formula & space group & system & method & substitution energy [eV] \\
\hline
AgSbS & Pnma & N substituting for S, 1 in 8 & PBEsol & 2.49 \\